Crystal  Case  Functional  Remark  Result
interstitial Cl in amorphous In-Ga-Zn oxide (In:Ga:Zn = 2:3:1)  at a site where it rests at charge -1 as a chloride ion, with Cl bonded to Zn at 2.39 Å, In at 2.92 Å, Fermi level at the conduction band minimum, against ½Cl2  DD-PBE0  a learned potential made the glass; not checked against measurements; one site in one model  formation energy (charge -1) -1.69 eV
chain-C6 adsorbed on Si-terminated NiSi2(111)  chain-C6: a chain of bare carbon atoms  r2SCAN+rVV10//rev-vdW-DF2  the same calculation in rev-vdW-DF2 missed its lab check; the surface itself rearranges  formation energy (against CH4(g) and H2(g)) 13.56 eV